Computed values

Task: estimate the r2SCAN meta-GGA result for a neutral lanthanum-on-iridium antisite defect (LaIr) (site 1 of 3) in La₄Ir₃Cu (Pmm2) (32-atom cell, from the pure elements).
Answer: formation energy 1.5 eV

Task: estimate the GGA-PBEsol result for a neutral strontium vacancy (VSr) (next to 4 Ga and 3 Zn) in Sr₄Zn₃Ga (Pmm2) (32-atom cell, from the pure elements).
Answer: formation energy 1.9 eV